transition-state theory on rev-vdW-DF2//r²SCAN+rVV10 (no better than guessing on published processes) predicts that the initial uptake of bis(ethylcyclopentadienyl)ruthenium after the inhibitor benzenethiol (100 Pa; a layer with a one-molecule gap in each cell wherever it stays) on bare Cu(111) against SiOCH (modelled by methylated amorphous SiO₂ with 2.8 Si-CH₃ and 1.4 OH per nm²) (gas-phase precursor at a pressure of 10 Pa) (remark: this method missed its lab check on sticking probabilities; first steps on ideal surfaces, not a film's selectivity; one patch of a glass that a learned potential made; the limits are for a further step that takes 1 s or no time; the slab may have a lower form; this approach missed its lab check on selectivity; uptake on Cu(111) may be too high; uptake on SiOCH may be too high) has a log10 uptake-rate ratio, Cu(111) over SiOCH, at 150 °C (lower bound) of -13.2 and an upper limit of log10 of the uptake rate on Cu(111) over that on SiOCH at 150 °C of -10.2.